First-principles data

r²SCAN gives substitutional zirconium on the hafnium site (Zr_{Hf}) in ordered Hf2Ge0.5Si0.5 in No. 124 (1/16 substitution) a substitutional energy of -0.1 eV.
HSE06 predicts that substitutional sulfur on the selenium site (S_{Se}) in Th2N2Se in No. 164 (1/6 substitution) (remark: doubtful: it includes the strain energy of another functional's geometry) has a substitutional energy of -0.2 eV.
PBEsol predicts that substitutional silicon on the indium site (Si_{In}) (site 8 of 8) in In8PAs3Sb4 in No. 25 (1/16 substitution) (remark: doubtful) has a substitutional energy of 1.0 eV.
optB88-vdW predicts that substitutional titanium (Ti_{Pd}) in face-centered cubic palladium (1/27 substitution) has a substitutional energy of -3.5 eV.